First-principles data

With LAK ΔSCF on r2SCAN geometries, we obtain for an added Ti atom (bonded to 5 O at 1.88 to 2.17 Å and 1 N at 2.05 Å; 2.1 Å into the amorphous HfO2 from the electrode's outer plane) at Ti on Hf's site (2.1 Å into the amorphous HfO2 from the electrode's outer plane) in a stack of TiN(001)/a-HfO₂/TiN(001) MIM structure (remark: atoms' shifts narrowly missed their lab check; one small model of the interface; the stack has a lower, rebuilt form; a final state screened by an electron from the metal, up to 1 eV under the poorly screened one) a core-level Ti 2p3/2 binding energy (from the Fermi level, calibrated to one measured line) of 455.76 eV and a core-level Ti 2p binding-energy shift (relative to the mean line inside the electrode without the defect) of 0.71 eV.

With r2SCAN ΔSCF on r2SCAN+rVV10 geometries, we obtain for a surface Ti atom (bonded to 9 Ti, and to O of the adsorbate; level with the adsorbate-free surface's top heavy atom; one of 2 alike) beside the adsorbed product of the step H2O → OH* + H* (H2O dissociates at a bond to H) on bare Ti(0001) (coverage 0.84 per nm²) (remark: its lab check passed, but had no case like this; the product may have lower forms) a core-level Ti 2p3/2 binding energy (from the Fermi level, calibrated to one measured line) of 453.81 eV, a core-level Ti 2p3/2 binding-energy shift (relative to the substrate's own line) of 0.08 eV, an initial-state part of the Ti 2p3/2 shift (relative to the substrate's own line) of 0.24 eV and a final-state (screening) part of the Ti 2p3/2 shift (relative to the substrate's own line) of -0.16 eV.

Calculations on a surface Ti atom (bonded to 8 Si, and to N of the adsorbate; 0.1 Å below the adsorbate-free surface's top heavy atom) beside intact adsorbed NH on bare C54-TiSi2(001) (coverage 0.64 per nm²) with r2SCAN ΔSCF on r2SCAN+rVV10 geometries (remark: its lab check passed, but had no case like this; the thin slab distorts; the surface is metastable, as it has a lower form; its calibration, in a metal, may not carry over) yield a core-level Ti 2p3/2 binding energy (from the Fermi level, calibrated to one measured line) of 453.81 eV.

Calculations on a surface Ti atom (bonded to 6 O; 1.5 Å below the adsorbate-free surface's top heavy atom) beside intact adsorbed Hf(OMe)4 on hydroxylated anatase TiO₂(001) slab with 4.7 terminally bound OH per nm² of surface (θ = 0.78 nm⁻²) with r2SCAN ΔSCF on r2SCAN+rVV10 geometries (remark: its lab check passed, but had no case like this; the real surface's full reconstruction is left out; its calibration, in a metal, may not carry over; less sure for a transition metal in a compound) yield a core-level Ti 2p3/2 binding energy (from the vacuum level of the adsorbate-free surface, calibrated to one measured line) of 463.46 eV.